Relaxed structures from a DFT study of Ga on Si's site at the perfect screw dislocation in SiC (F-43m)

They can include metastable forms and reference structures, such as a clean host or a free molecule. Learned potentials proposed many of the starting structures, and made any amorphous part.

The defect in the dipole's cell (C288GaSi287, charge -1), relaxed in r2SCAN:
576
Lattice="16.3671 -15.1168 1.5399 15.8743 15.1168 -1.5401 0 0 12.3218" pbc="T T T"
Si 23.152 7.87 -0.748
C 10.642 7.187 -0.562
C 21.359 7.277 -0.591
Si 10.643 5.305 -0.514
Si 12.422 7.831 -0.459
Si 19.55 10.426 -0.46
C 14.236 4.708 -0.379
C 19.579 4.766 -0.439
Si 16.011 5.357 -0.376
C 16 7.245 -0.408
Si 17.779 7.892 -0.439
C 12.42 9.715 -0.43
C 17.77 9.781 -0.397
Si 14.192 10.366 -0.362
Si 14.265 2.82 -0.271
C 14.175 12.251 -0.251
Si 15.936 12.91 -0.221
C 10.923 -0.393 0.049
Si 31.341 0.307 0.018
C 15.881 14.796 -0.028
Si 4.423 0.37 0.068
C 19.67 -2.842 0.295
Si 10.876 -2.282 0.296
C 4.374 2.249 0.298
Si 27.684 2.78 0.323
Ga 21.556 -2.16 0.425
C 25.907 2.119 0.412
C 9.126 -2.991 0.523
Si 6.147 2.87 0.504
Si 9.094 -4.819 0.601
C 6.143 4.754 0.584
C 23.402 -5.344 0.674
Si 24.061 5.345 0.693
C 24.064 7.234 0.738
C 7.283 -5.362 0.84
Si 7.938 5.341 0.818
C 7.944 7.226 0.777
Si 25.183 -4.738 0.915
C 22.259 4.787 0.92
Si 9.736 7.829 0.933
C 25.171 -2.82 0.991
Si 22.254 2.923 0.995
Si 20.462 7.907 0.987
C 20.459 9.799 1.034
Si 5.422 -2.136 1.144
C 8.271 -0.462 1.121
C 9.805 2.143 1.077
C 11.553 4.683 1.071
Si 13.332 5.326 1.136
Si 18.685 5.385 1.111
C 13.322 7.213 1.099
C 18.678 7.274 1.085
Si 15.1 7.861 1.133
Si 11.516 10.344 1.096
C 3.65 -2.798 1.201
Si 26.951 -2.252 1.213
C 20.483 2.273 1.221
Si 11.577 2.795 1.18
C 16.908 4.738 1.174
C 15.09 9.747 1.17
Si 16.864 10.398 1.17
C 15.164 2.194 1.307
Si 16.933 2.848 1.28
C 16.838 12.285 1.283
Si 20.49 0.368 1.43
C 26.853 -0.375 1.457
C 18.751 -0.291 1.53
Si 1.752 0.34 1.549
Si 9.948 0.265 1.463
Si 15.228 0.306 1.51
Si 28.652 0.279 1.545
C 13.472 -0.351 1.557
C 5.318 -0.256 1.576
C 15.411 -12.923 1.747
Si 13.517 -2.237 1.748
Si 17.176 -12.266 1.771
C 17.063 -2.833 1.775
Si 18.839 -2.183 1.77
C 28.602 2.162 1.808
Si 3.475 2.877 1.841
C 17.155 -10.38 1.878
Si 13.573 -9.795 1.915
Si 18.931 -9.731 1.941
Si 15.344 -7.258 1.918
C 15.33 -5.372 1.883
Si 17.108 -4.719 1.879
C 11.752 -2.889 1.852
C 11.792 -10.442 1.98
C 13.564 -7.907 1.954
C 18.925 -7.847 1.967
C 20.708 -5.316 2.015
Si 11.763 -4.774 1.957
Si 8.181 -2.25 2.009
Si 9.983 -7.287 2.121
Si 20.709 -7.2 2.063
C 9.984 -5.407 2.121
Si 6.998 0.445 2.106
C 7.053 2.308 2.098
Si 24.976 2.799 2.094
Si 22.512 -4.702 2.171
C 22.578 -2.847 2.161
C 24.979 4.694 2.16
Si 23.155 7.878 2.332
Si 6.377 -4.696 2.444
C 8.859 4.695 2.433
C 26.107 -5.41 2.475
C 6.385 -2.793 2.538
Si 23.121 0.429 2.471
C 23.174 2.302 2.49
Si 8.86 2.804 2.496
Si 21.361 5.393 2.502
C 10.638 7.204 2.52
C 21.362 7.279 2.493
Si 24.314 -2.269 2.602
C 19.578 4.77 2.647
Si 10.646 5.315 2.566
Si 12.42 7.837 2.621
Si 17.777 7.89 2.642
Si 19.548 10.42 2.62
C 27.877 -2.889 2.74
C 14.231 4.703 2.701
Si 16.008 5.354 2.705
C 15.999 7.242 2.672
C 12.413 9.723 2.65
C 17.769 9.777 2.682
Si 14.188 10.37 2.718
Si 2.728 -2.175 2.807
Si 29.638 -2.236 2.844
C 12.481 2.159 2.783
C 17.828 2.229 2.842
Si 14.257 2.814 2.81
Si 19.594 2.883 2.751
C 14.166 12.257 2.829
Si 15.93 12.912 2.861
C 29.595 -0.35 3.034
C 21.441 -0.263 3.005
Si 12.536 0.278 3.046
Si 17.878 0.337 3.037
C 10.731 -0.377 3.134
C 2.631 -0.292 3.056
C 16.126 -0.319 3.079
Si 26.066 0.262 3.13
Si 31.345 0.308 3.08
Si 4.365 0.36 3.141
C 15.868 14.798 3.057
C 18.077 -12.891 3.289
Si 14.501 -12.301 3.321
C 14.412 -2.866 3.307
Si 16.176 -2.207 3.275
C 14.477 -10.413 3.431
Si 16.254 -9.761 3.427
C 18.015 -5.337 3.448
Si 14.437 -4.751 3.414
C 19.774 -2.8 3.386
Si 10.834 -2.253 3.376
C 4.372 2.25 3.379
Si 27.695 2.794 3.413
C 19.828 -10.358 3.489
C 16.245 -7.874 3.46
Si 12.668 -7.286 3.512
Si 18.026 -7.223 3.489
C 12.663 -5.401 3.484
Si 19.801 -4.688 3.507
Si 21.559 -2.15 3.462
C 24.397 -0.467 3.471
C 25.926 2.144 3.516
Si 10.892 -9.81 3.567
Si 21.608 -9.725 3.629
C 10.888 -7.926 3.615
C 21.608 -7.847 3.639
C 9.044 -2.82 3.599
Si 6.136 2.924 3.595
Si 9.064 -4.744 3.678
C 6.139 4.782 3.672
Si 23.404 -7.254 3.808
C 23.414 -5.385 3.77
Si 24.056 5.337 3.772
C 24.061 7.228 3.815
C 7.279 -5.345 3.922
Si 7.943 5.342 3.904
C 7.948 7.223 3.865
Si 25.218 -4.824 4
C 22.263 4.754 4.005
Si 9.739 7.826 4.034
C 25.264 -2.997 4.086
Si 22.268 2.862 4.081
Si 20.457 7.905 4.068
C 20.452 9.792 4.116
Si 5.423 -2.158 4.222
C 9.786 2.115 4.179
C 11.547 4.673 4.151
Si 13.329 5.322 4.216
Si 18.681 5.385 4.192
C 13.321 7.211 4.177
C 18.675 7.272 4.166
Si 15.1 7.86 4.212
C 15.091 9.748 4.247
Si 11.518 10.338 4.19
Si 16.866 10.4 4.248
C 3.65 -2.809 4.279
Si 27.001 -2.285 4.302
C 20.494 2.249 4.291
Si 11.567 2.78 4.267
C 16.906 4.738 4.254
C 15.163 2.194 4.384
Si 16.93 2.849 4.359
C 16.842 12.288 4.36
C 27.046 -0.394 4.544
Si 20.549 0.363 4.513
C 13.47 -0.354 4.606
C 5.26 -0.291 4.633
C 18.782 -0.286 4.608
Si 1.749 0.34 4.64
Si 15.223 0.306 4.572
Si 28.738 0.277 4.629
Si 6.98 0.417 4.622
Si 9.901 0.24 4.72
C 15.411 -12.923 4.824
Si 17.177 -12.266 4.849
Si 13.512 -2.24 4.817
C 11.747 -2.896 4.91
C 17.086 -2.829 4.851
Si 18.859 -2.171 4.861
C 28.621 2.163 4.888
Si 3.474 2.877 4.924
C 17.155 -10.381 4.958
Si 13.577 -9.79 4.998
Si 18.931 -9.733 5.02
C 13.568 -7.903 5.037
C 18.924 -7.849 5.047
Si 15.347 -7.254 5.001
C 15.336 -5.368 4.965
Si 11.761 -4.778 5.026
Si 17.115 -4.716 4.962
C 11.798 -10.433 5.065
Si 20.708 -7.212 5.144
C 20.702 -5.329 5.096
C 22.492 -2.828 5.139
C 24.387 -0.473 5.148
Si 9.981 -7.291 5.183
C 9.98 -5.41 5.17
Si 22.494 -4.713 5.229
C 7.043 2.239 5.156
Si 24.959 2.795 5.178
C 24.969 4.692 5.242
Si 8.173 -2.301 5.266
Si 23.151 7.869 5.412
Si 6.366 -4.71 5.532
Si 24.297 -2.305 5.495
C 8.852 4.684 5.513
C 26.109 -5.414 5.59
C 6.366 -2.822 5.641
C 8.263 -0.472 5.607
C 23.163 2.24 5.594
Si 8.841 2.794 5.575
Si 10.644 5.303 5.648
Si 21.358 5.393 5.571
C 10.644 7.184 5.6
C 21.358 7.275 5.569
C 19.579 4.76 5.721
Si 12.423 7.829 5.702
Si 17.778 7.894 5.722
C 12.423 9.713 5.731
Si 19.55 10.426 5.701
C 27.878 -2.896 5.848
Si 19.595 2.872 5.826
C 14.235 4.708 5.782
Si 16.01 5.357 5.785
C 16 7.245 5.753
C 17.769 9.782 5.764
Si 14.194 10.365 5.799
Si 2.733 -2.169 5.886
Si 29.637 -2.24 5.939
C 12.498 2.163 5.865
C 17.826 2.226 5.919
Si 14.263 2.821 5.89
C 14.179 12.251 5.909
Si 15.938 12.911 5.939
Si 26.02 0.238 6.033
C 29.595 -0.354 6.148
C 2.661 -0.285 6.14
C 21.379 -0.292 6.116
Si 12.617 0.278 6.124
Si 17.873 0.337 6.11
Si 23.099 0.414 6.13
C 15.882 14.796 6.133
C 10.922 -0.393 6.21
C 16.112 -0.319 6.154
Si 31.342 0.307 6.179
Si 4.423 0.37 6.229
C 18.074 -12.89 6.371
Si 14.509 -12.296 6.402
C 14.408 -2.861 6.383
Si 16.179 -2.206 6.351
C 14.482 -10.41 6.512
Si 16.257 -9.759 6.507
C 16.246 -7.874 6.54
C 18.016 -5.34 6.53
Si 14.435 -4.748 6.494
C 19.77 -2.809 6.473
Si 10.875 -2.282 6.457
Si 21.549 -2.162 6.546
C 4.374 2.249 6.459
Si 27.685 2.779 6.485
C 19.828 -10.356 6.57
Si 10.885 -9.806 6.648
Si 12.665 -7.282 6.593
Si 18.026 -7.225 6.57
C 12.656 -5.394 6.564
Si 19.798 -4.695 6.592
C 25.907 2.117 6.574
Si 21.608 -9.717 6.72
C 10.88 -7.914 6.696
C 21.609 -7.838 6.724
C 9.125 -2.991 6.684
Si 6.148 2.869 6.665
C 6.144 4.753 6.745
C 23.405 -5.351 6.839
Si 9.093 -4.819 6.761
Si 23.405 -7.24 6.886
Si 24.061 5.344 6.854
C 7.947 7.221 6.937
C 24.063 7.232 6.898
C 7.282 -5.363 7.001
Si 7.94 5.337 6.98
Si 25.188 -4.745 7.08
C 22.258 4.784 7.08
Si 9.739 7.827 7.095
Si 20.462 7.907 7.147
C 25.171 -2.823 7.161
C 9.805 2.142 7.239
Si 22.256 2.921 7.156
C 11.553 4.682 7.232
C 18.678 7.273 7.244
C 20.459 9.799 7.195
Si 5.421 -2.136 7.305
C 8.27 -0.462 7.282
Si 11.577 2.794 7.342
C 16.908 4.738 7.334
Si 13.332 5.326 7.297
Si 18.684 5.384 7.27
C 13.323 7.213 7.26
Si 15.1 7.861 7.294
C 15.091 9.747 7.331
Si 11.519 10.343 7.257
Si 16.865 10.399 7.331
C 3.65 -2.798 7.362
Si 26.956 -2.254 7.38
C 20.491 2.252 7.371
Si 16.931 2.848 7.441
C 16.838 12.285 7.444
C 15.163 2.194 7.467
C 26.855 -0.376 7.619
Si 9.948 0.265 7.624
Si 20.488 0.356 7.611
C 13.471 -0.351 7.717
C 5.318 -0.256 7.737
C 18.749 -0.292 7.693
Si 1.753 0.34 7.71
Si 15.226 0.306 7.671
Si 28.654 0.278 7.707
C 15.411 -12.922 7.908
Si 17.176 -12.265 7.932
C 17.081 -2.833 7.928
Si 13.516 -2.237 7.907
C 17.155 -10.379 8.039
C 15.334 -5.371 8.043
Si 17.112 -4.718 8.043
C 11.751 -2.889 8.012
Si 18.854 -2.177 7.951
C 28.602 2.161 7.969
Si 3.475 2.877 8.002
C 11.792 -10.442 8.141
Si 13.574 -9.795 8.076
Si 18.931 -9.731 8.102
C 13.565 -7.906 8.115
C 18.926 -7.846 8.128
Si 15.346 -7.257 8.08
Si 11.763 -4.774 8.118
Si 20.71 -7.204 8.227
C 20.706 -5.317 8.18
C 22.502 -2.791 8.211
Si 8.18 -2.25 8.17
Si 9.983 -7.287 8.281
C 9.983 -5.408 8.281
Si 22.501 -4.693 8.314
Si 6.998 0.445 8.267
C 7.053 2.308 8.259
Si 24.978 2.802 8.257
C 24.979 4.696 8.321
Si 23.155 7.879 8.493
C 26.111 -5.413 8.635
Si 6.376 -4.696 8.604
Si 23.114 0.442 8.646
C 8.86 4.695 8.594
C 6.385 -2.794 8.699
C 23.174 2.31 8.653
Si 8.86 2.804 8.658
Si 10.646 5.315 8.728
Si 21.361 5.395 8.662
C 10.638 7.204 8.681
C 21.362 7.28 8.653
Si 24.298 -2.256 8.752
C 19.58 4.768 8.8
C 15.999 7.242 8.833
Si 12.42 7.837 8.782
Si 17.777 7.89 8.802
C 12.414 9.723 8.812
C 17.769 9.777 8.843
Si 19.548 10.42 8.781
C 27.885 -2.89 8.9
C 12.481 2.159 8.944
Si 19.595 2.882 8.907
C 14.232 4.703 8.862
Si 16.009 5.354 8.866
Si 14.189 10.369 8.88
Si 2.728 -2.175 8.968
Si 29.642 -2.236 9.004
C 17.828 2.227 9
Si 14.257 2.814 8.972
C 14.167 12.257 8.99
Si 15.931 12.912 9.022
C 29.596 -0.35 9.195
C 2.631 -0.292 9.217
C 16.122 -0.321 9.236
C 21.436 -0.254 9.172
Si 12.535 0.278 9.207
Si 17.874 0.336 9.203
Si 31.346 0.308 9.241
C 15.868 14.798 9.218
C 10.73 -0.377 9.295
Si 26.066 0.263 9.291
Si 4.365 0.361 9.302
Si 16.177 -2.209 9.432
C 18.077 -12.891 9.45
Si 14.501 -12.301 9.482
C 14.412 -2.866 9.461
Si 10.833 -2.253 9.537
C 4.372 2.251 9.54
C 14.477 -10.413 9.592
C 19.828 -10.358 9.649
Si 16.254 -9.761 9.588
C 16.245 -7.874 9.621
C 12.663 -5.401 9.643
C 18.014 -5.337 9.61
Si 14.437 -4.751 9.575
C 19.771 -2.797 9.553
Si 21.559 -2.146 9.631
C 24.392 -0.462 9.629
Si 27.695 2.794 9.575
Si 10.892 -9.809 9.728
Si 12.668 -7.286 9.673
Si 18.026 -7.223 9.652
Si 19.799 -4.686 9.676
C 25.926 2.145 9.676
Si 21.608 -9.724 9.79
C 10.888 -7.926 9.776
C 21.608 -7.846 9.8
Si 9.064 -4.744 9.839
C 9.044 -2.82 9.76
Si 6.136 2.925 9.756
C 6.139 4.783 9.833
C 23.412 -5.377 9.911
Si 24.058 5.341 9.934
Si 23.403 -7.249 9.96
C 7.945 7.23 10.021
C 24.062 7.232 9.975
C 7.278 -5.344 10.082
Si 7.942 5.347 10.063
Si 25.217 -4.818 10.154
C 25.27 -2.991 10.229
Si 22.267 2.873 10.246
C 22.263 4.762 10.166
Si 9.737 7.83 10.193
Si 20.458 7.906 10.228
C 9.786 2.116 10.341
C 11.547 4.673 10.312
C 13.321 7.211 10.338
C 18.676 7.271 10.325
C 20.452 9.792 10.277
Si 11.515 10.34 10.35
C 3.65 -2.809 10.44
Si 5.423 -2.157 10.383
C 20.488 2.268 10.443
Si 11.567 2.78 10.429
C 16.907 4.737 10.414
Si 13.329 5.322 10.377
Si 18.683 5.384 10.351
Si 15.1 7.86 10.373
C 15.091 9.748 10.409
Si 16.866 10.399 10.41
Si 27.003 -2.283 10.456
C 15.163 2.194 10.545
Si 16.932 2.848 10.52
C 16.841 12.287 10.522
C 27.045 -0.394 10.704
Si 15.223 0.304 10.733
Si 20.539 0.387 10.679
C 13.47 -0.355 10.766
C 5.26 -0.29 10.794
C 18.775 -0.287 10.765
Si 1.75 0.341 10.801
Si 28.736 0.277 10.79
Si 6.98 0.418 10.784
Si 9.902 0.241 10.882
C 15.411 -12.923 10.985
Si 17.177 -12.267 11.01
C 17.068 -2.831 11.002
Si 13.513 -2.241 10.975
Si 18.846 -2.18 11.035
C 28.621 2.162 11.049
C 17.154 -10.381 11.118
C 15.331 -5.371 11.125
Si 17.109 -4.718 11.125
C 11.747 -2.896 11.069
Si 3.474 2.877 11.085
C 11.798 -10.433 11.226
Si 13.576 -9.79 11.159
Si 18.931 -9.733 11.181
C 13.566 -7.904 11.198
C 18.924 -7.85 11.208
Si 15.345 -7.256 11.162
Si 11.761 -4.778 11.186
C 22.531 -2.84 11.195
Si 9.981 -7.289 11.344
Si 20.708 -7.207 11.305
C 9.98 -5.409 11.33
C 20.7 -5.327 11.255
C 24.381 -0.467 11.303
C 7.043 2.24 11.317
Si 24.96 2.804 11.34
Si 22.49 -4.691 11.37
Si 8.174 -2.301 11.427
C 24.973 4.7 11.403
Si 24.28 -2.305 11.632
C 26.106 -5.41 11.747
Si 6.366 -4.709 11.693
Si 8.84 2.797 11.736
C 8.851 4.688 11.673
Si 21.359 5.396 11.734
C 6.366 -2.821 11.802
C 8.264 -0.472 11.768
C 23.174 2.259 11.752
C 27.877 -2.895 12.005
Si 2.733 -2.169 12.047
C 12.499 2.163 12.026
Si 19.595 2.879 11.989
Si 29.636 -2.239 12.098
C 17.826 2.227 12.08
C 21.366 -0.181 12.246
Si 26.013 0.238 12.191
C 29.594 -0.354 12.308
C 2.661 -0.285 12.302
C 16.111 -0.32 12.315
Si 12.618 0.278 12.285
Si 17.874 0.336 12.269
Si 23.086 0.429 12.274
C 18.075 -12.89 12.532
C 14.404 -2.862 12.543
Si 16.173 -2.208 12.511
Si 14.508 -12.297 12.563
C 14.481 -10.412 12.672
C 19.828 -10.356 12.731
Si 16.254 -9.762 12.668
C 16.242 -7.88 12.701
Si 18.02 -7.23 12.731
C 12.655 -5.395 12.725
C 18.002 -5.356 12.69
Si 14.433 -4.749 12.655
Si 19.781 -4.687 12.746
Si 10.887 -9.803 12.809
Si 12.665 -7.281 12.754
Si 21.607 -9.715 12.881
C 10.88 -7.911 12.857
C 21.609 -7.837 12.884
Si 23.402 -7.23 13.043
